Calculated properties

compound, symmetry, case, theory, remark, result
SrMgAu2Ge2, P-3m1, "(11-20) surface, 8.9 Å film", r2SCAN meta-GGA, -, ⟨dNN⟩ 2.714 Å; vertical distance between the film's topmost and bottommost nuclei 6.976 Å; minimum distance between any two atoms 2.548 Å
La2RhBi4, P-4m2, -, BEEF-vdW, -, N(E) within ~0.4 eV of EF 0.747 states/eV per atom
sodium aluminum selenide (NaAlSe2), I4/mcm, -, evGW0@PBEsol, -, calculated energy gap 3.61 eV
sodium lithium thallium chloride (Na2LiTlCl6), R3, "V_Cl^{×} defect (site 1 of 2), 40-atom cell", DFT-LDA, -, net magnetic moment of the simulation cell (spin only) 1 μB; highest spin magnetic moment among all atomic sites 0.302 μB
PbBiSbO6, P312, -, r2SCAN-L, -, enthalpy of formation -1.28 eV/atom
cobalt silicide (Co3Si), P6_3/mmc, "Re_Si defect, 1 in 6", HSE06 hybrid DFT, -, N(E) within ~0.4 eV of EF 0.537 states/eV per atom
intermetallic Cr2Mn, P-3m1, "(11-20) face, 9.8 Å film", vdW-DF3-opt1, doubtful: it includes the strain energy of another functional's geometry, surface energy γ 3.44 J/m2
TaSi2, P3112, "W substituting for Si, 1 in 18", OFR2, doubtful: it includes the strain energy of another functional's geometry, ΔE_sub 2.42 eV
Ti2WRu, P4/mmm, "neutral W vacancy, 32-atom cell", DFT (PBEsol), -, N(E) within ~0.4 eV of EF 0.893 states/eV per atom
intermetallic CoPtAl2, P2_1, -, HSE06 hybrid DFT, -, net magnetization 0.29 μB per atom
SnGeS2Se2, P3m1, "P_Se defect (next to 3 Ge), 1 in 8", GW (G0W0 from HSE06), doubtful, calculated widest gap in the density of states around EF 0.588 eV; calculated HOMO-LUMO gap 0.588 eV
Ce4B3C5, Pmm2, -, SCAN, -, N(E) within ~0.4 eV of EF 0.655 states/eV per atom
NbSnS3Se, P3m1, "Bi substituting for Sn (next to 6 S), 1 in 6", rVV10, -, ΔE_sub 1.27 eV
intermetallic Au6Ag2Zn3, C2/m, "(100) face, 9.2 Å film", HSE06 hybrid DFT, doubtful: it includes the strain energy of another functional's geometry, surface energy γ 1.01 J/m2
Au3Cu2Ge, P4/mmm, "Pb substituting for Ge, 1 in 4", HSE06 hybrid DFT, -, N(E) within ~0.4 eV of EF 0.270 states/eV per atom
intermetallic Zr5RhZn4, P4/mmm, "B_i^{×} defect, 40-atom cell", DFT (PBEsol), -, N(E) within ~0.4 eV of EF 0.549 states/eV per atom
chromium iron gallium nitride (Cr2FeGaN), P4/mmm, "Fe_Cr^{×} defect, 30-atom cell", HSE06 hybrid DFT, -, N(E) within ~0.4 eV of EF 0.294 states/eV per atom; electron spin polarization in an energy window around EF 19.75 %; net magnetic moment of the simulation cell (spin only) 56.18 μB; highest spin magnetic moment among all atomic sites 2.978 μB
intermetallic Ba4AuAg2, C2/m, -, r2SCAN+SOC, -, N(E) within ~0.2 eV of EF 0.711 states/eV per atom
Pb3S2Se, P21/m, "(010) surface, 8.4 Å film", DFT (PBEsol), -, VBM depth below vacuum 4.63 eV
intermetallic FeCo2Ga, P4/mmm, -, DFT (PBEsol), -, N(E) within ~0.4 eV of EF 0.609 states/eV per atom; electron spin polarization in an energy window around EF -14.44 %; highest spin magnetic moment among all atomic sites 2.762 μB
SnGe3Si3, Cm, -, r2SCAN meta-GGA, -, cell parameter a 6.976 Å; unit-cell edge length b 4.024 Å; unit cell dimension c 23.19 Å
Sr4AsPClBr, P2/m, -, r2SCAN meta-GGA, -, mean atomic volume 31.7 Å^3/atom
intermetallic La2Rh2Bi, P4/mbm, "(100) face, 11.5 Å film", r2SCAN meta-GGA, -, work function Φ 2.65 eV
intermetallic SrCuAl2, R-3m, -, HSE06 hybrid DFT, -, N(E) within ~0.4 eV of EF 0.464 states/eV per atom